DFT results

Calculations on butylphosphonic acid adsorbed on Mo(110) (clean surface) (A = 1.12 nm² per cell) with transition-state theory on optB88-vdW//r2SCAN+rVV10 (remark: not checked against measurements) yield an activation energy for molecular desorption from the Arrhenius equation at 250 °C of 1.84 eV, a 150 °C rate constant for desorption as the intact molecule, as log10(k/s⁻¹) of -2.9, a 250 °C rate constant for desorption as the intact molecule, as log10(k/s⁻¹) of 1.3, a 350 °C rate constant for desorption as the intact molecule, as log10(k/s⁻¹) of 4.2 and a 450 °C rate constant for desorption as the intact molecule, as log10(k/s⁻¹) of 6.2.
With rev-vdW-DF2, we obtain for Sn in place of one Rh atom 4.3 Å below the Al/Rh-terminated RhAl(110) surface a Sn height above the topmost atoms of the clean surface of -4.20 Å, an off-site displacement of Sn of 0.13 Å, a nearest-neighbor Sn–Al distance of 2.72 Å, a nearest-neighbor Sn–Rh distance of 2.84 Å, a net charge on tin (Bader partitioning) of -0.46 e and a maximal displacement magnitude among host atoms of 0.27 Å.